{"formula": "Ho2SiO5", "sg": "P21/c", "xc": "r²SCAN", "volumetric mass density [g cm⁻³]": 7.41, "energy relative to competing phases [meV per atom]": 11}
{"formula": "ordered CdTe0.5S0.5", "sg": "R3m, rhombohedral", "xc": "r²SCAN", "volumetric mass density [g cm⁻³]": 5.30, "energy relative to competing phases [meV per atom]": 54, "cohesive energy [eV per atom]": 2.48}
{"formula": "ScHf4Ti4N11", "sg": "P-1, triclinic", "xc": "r²SCAN", "volumetric mass density [g cm⁻³]": 8.01, "energy relative to competing phases [meV per atom]": 106, "cohesive energy [eV per atom]": 6.83, "Fermi-level density of states [per eV per atom]": 0.20}
{"formula": "V12O19", "sg": "P2, monoclinic", "xc": "r²SCAN", "volumetric mass density [g cm⁻³]": 4.52, "energy relative to competing phases [meV per atom]": 101, "cohesive energy [eV per atom]": 6.11, "Fermi-level density of states [per eV per atom]": 0.35}